Computed values

Crystal, Symmetry, System, Functional, Remark, Result
m-hafnia, -, "substitutional Ti on the Hf site next to N in an interstitial position (Ti_Hf–N_i), total spin moment of 0 μB in the +1 charge state and 1 μB in the 0 charge state, with a metastable structure in the +1 charge state", DD-r²SCAN + one-dimensional multiphonon theory with HSE06 coupling, "a lower electronic state was found; one charge is never the lowest (negative U); the host also self-traps holes; depends on where the coupling is taken; such values missed their lab check badly, and real capture can be far faster", "direct multiphonon hole capture cross-section at 300 K, charge state 0 5.5e-16 cm²"
wurtzite AlN, P63mc, "Mo on Al's site, net spin 4 μB at charge -1 and 5 μB at charge -2", DD-r²SCAN + one-dimensional multiphonon theory with HSE06 coupling, "such values missed their lab check badly, and real capture can be far faster", "direct multiphonon electron capture cross-section at 300 K, charge state -1 2.8e-17 cm²"
sapphire (aluminum oxide), -, "Cu in an interstitial position (Cu_i), total spin moment of 1 μB in the 0 charge state and 0 μB in the -1 charge state, with a metastable structure in the 0 charge state", r²SCAN + one-dimensional multiphonon theory with HSE06 coupling, "one charge is never the lowest (negative U); one vibration describes it poorly; from an extrapolated curve; near or past the s-wave limit, so it only shows fast capture; such values missed their lab check badly, and real capture can be far faster", "direct multiphonon electron capture cross-section at 300 K, charge state 0 1.1e-13 cm²"
anatase titanium dioxide, I4_1/amd, "substitutional Cr on the Ti site (CrTi), N↑ − N↓ equivalent to 2 μB at q = 0 and 3 μB at q = -1", r²SCAN + one-dimensional multiphonon theory with HSE06 coupling, "the carrier changes its orbital on the way; the host also self-traps holes; from an extrapolated curve; other routes probably dominate; such values missed their lab check badly, and real capture can be far faster", "direct multiphonon hole capture cross-section at 300 K, charge state -1 3.2e-17 cm²"